Simulation summary

Q: What does r2SCAN+rVV10 give for Sb_2 on clean Ge(100)-p(2×2) with buckled dimers (most stable configuration found, no reaction with the surface) (remark: this method missed its lab check; may include a change of the surface itself; the intact adatom is only metastable)?
A: The E<sub>b</sub> = [n E<sub>adatom</sub>/slab − E<sub>cluster</sub>/slab − (n − 1) E<sub>slab</sub>]/n is 0.63 eV and the detachment energy of one atom to an isolated adatom is 1.25 eV.